DFT results

ωB97X-V run on intermediate formed when HBr oxidatively adds to Mo(CO)5 in the gas phase to afford MoHBr(CO)5, total spin 0, having both the existing and the new bonds finished: length of the Br–H bond that is cleaved in the reaction = 1.47 Å, Mayer bond order (MBO) of the Br–H bond cleaved during the reaction = 0.81, Mo–Br separation for the bond created by the reaction = 2.89 Å, Mayer bond index of the Mo-Br bond that the reaction creates = 0.35, Mo–H separation for the bond created by the reaction = 2.18 Å, Mayer bond index of the Mo-H bond that the reaction creates = 0.13